BiCrO₆Te (P3̄1c, no. 163), for T = 600 K
functional: r²SCAN+U
50% thermal conductivity accumulation frequency: 68 cm^-1
90% thermal conductivity accumulation frequency: 339 cm^-1

Cs₂F₆GaLi (P3̄m1, no. 164)
functional: DFT-r2SCAN
energy above the convex hull: 0.0 meV per atom
E_coh: 4.19 eV atom⁻¹
crystallographic density Dx: 4.47 g/cm3